First-principles data

the gas-phase reaction In(NMe2)3 → InH(NMe2)2 + MeN=CH2 was studied in r2SCAN-D4//PBE0-D3(BJ) (remark: not checked against measurements), where its ΔH‡_298K for a single step equals 140.5 kJ mol⁻¹.
the gas-phase dissociative electron attachment e⁻ + ZrCl2(OtBu) → ZrCl(OtBu)⁻ + Cl was studied in r2SCAN-D4//ωB97X-D3(BJ) (remark: not checked against measurements), where its thermochemical threshold E_th(0 K) equals 4.61 eV.